Y2HfNbN4 (P2/m)
functional: r²SCAN
ħω_p: 5.09 eV
root mean square (RMS) electron velocity on the Fermi surface: 6.38 ×10⁵ m/s
ρ0 × λ: 12.7 ×10⁻¹⁶ Ω m²
smallest intraband plasma frequency: 4.63 eV
max. plasma freq.: 5.33 eV
ρλ product along the best axis: 11.6 ×10⁻¹⁶ Ω m²